DFT results

first TS of aqueous HF-mediated Ti-N bond cleavage in the oxidised Ti nitride surface model cluster TiF3-NHTi(OH)3, 3 further explicit waters, etchant at 1 mol/L, a path on which the metal first binds the new group; at this point: Ti-F forms and H transfer
functional: ωB97M-V/SMD//B3LYP-D4
Ti-N Wiberg bond order (bond to the leaving group): 0.49
q_IAO(central Ti): 1.61 e
intrinsic atomic orbital (IAO) charge of the departing nitrogen: -0.93 e
Wiberg index of the developing Ti···F bond: 0.04

the fourth transition state in the aqueous cleavage of the Ti-N bond of Ti(NH2)3-NHTi(NH2)3 (a cluster model of a nitrogen-rich nitride of Ti) by HO2⁻ (keeping its O-O bond), 3 further explicit waters, etchant at 1 mol/L, a path on which the metal first binds the new group; at this point: Ti-N breaks
functional: ωB97M-V/SMD//B3LYP-D4
Ti-N Wiberg bond order (bond to the leaving group): 0.03
q_IAO(central Ti): 1.27 e
intrinsic atomic orbital (IAO) charge of the departing nitrogen: -1.01 e